compound & symmetry & case & theory & remark & result \\
\hline
MAX-phase Ti2GaN & - & Nb_Ti center, 1/16 substitution & vdW-DF-cx & - & mean density of states in a window of roughly ±0.4 eV centred on E_F 0.440 states/eV per atom \\
monoclinic intermetallic CaPd6In6 & C2/m & Pd_In[0] center (14-fold site), supercell size: 26 atoms, reference: pure elements & vdW-DF3-opt2 & doubtful: it includes the strain energy of another functional's geometry & E_form 0.46 eV \\
tetragonal intermetallic VPd2Cu & P4/mmm & - & PBEsol & - & E_form -0.20 eV atom⁻¹ \\
monoclinic ordered CaAl0.25Ga0.75AsO & Cm & - & HSE06 & - & computed E_gap 2.36 eV \\